DFT results

Q: What does DFT-r2SCAN give for hexagonal BaBe3O4 (10-14) [P-62c]?
A: The surface formation energy is 1.21 J m⁻².

Q: What does r2SCAN+rVV10 give for hexagonal MgPo (21-30) [P63/mmc]?
A: The surface formation energy is 0.46 J m⁻².

Q: What does r2SCAN+rVV10 give for tetragonal Ca4LiNaO2Sb2 (1 0 0) [P4/mmm] (remark: may be polar)?
A: The surface formation energy is 1.08 J m⁻².

Q: What does DFT-r2SCAN give for the (10-10) surface of Ta3C2N [P63/mmc]?
A: The surface formation energy is 2.58 J m⁻².

Q: What does DFT-r2SCAN give for hexagonal As3SiTi4 (20-21) [P-6m2]?
A: The surface formation energy is 1.26 J m⁻².

Task: estimate the DFT-PBEsol result for the (21-32) surface of Tm5Pb3Ge [P63/mcm].
Answer: surface formation energy 1.20 J m⁻²

Q: What does r2SCAN+rVV10 give for the (3 1 1) face of galena (PbS) [Fm-3m]?
A: The surface formation energy is 0.48 J m⁻².

Q: What does r2SCAN+rVV10 give for the (112) surface of Sn4S5 [I4/m]?
A: The surface formation energy is 0.34 J m⁻².

Task: estimate the r2SCAN+rVV10 result for the (010) surface of Cs3AuBr [Ama2].
Answer: surface formation energy 0.14 J m⁻²

Q: What does DFT-r2SCAN give for rhombohedral CrMnSiV2 (10-11) [R3m] (remark: may be polar)?
A: The surface formation energy is 2.69 J m⁻².

Q: What does DFT-r2SCAN give for cubic HfIrSn (3 3 1) [F-43m]?
A: The surface formation energy is 1.71 J m⁻².

Q: What does r2SCAN+rVV10 give for hexagonal CdIn (21-31) [P63/mmc]?
A: The surface formation energy is 0.59 J m⁻².

Q: What does r2SCAN+rVV10 give for the (01-16) surface of NiPtS2Br2 [P-3m1]?
A: The surface formation energy is 0.73 J m⁻².

Task: estimate the DFT-r2SCAN result for monoclinic Ca3Ni8O16Sc (2 0 -1) [Pm].
Answer: surface formation energy 1.88 J m⁻²

Task: estimate the DFT-r2SCAN result for tetragonal CoGaGe2Mg2 (0 0 1) [P-4m2] (without spin polarization).
Answer: surface formation energy 0.74 J m⁻²

Task: estimate the DFT-r2SCAN result for cubic O3Re (1 1 1).
Answer: surface formation energy 0.87 J m⁻²